Simulation summary

Sn2SiGeO8 (Cmmm), at 2 GPa by SevenNet-0 (machine-learned potential) => average volume per atom 10.6 Å^3/atom